Computed values

* Hf2TaMoS4Se4 in #12: r2SCAN+D3(BJ) (remark: not the ground state) net magnetic moment μ 0.23 μB/atom
* FeIr2Rh2 in #8: HISS (remark: not the ground state) net magnetic moment μ 0.89 μB/atom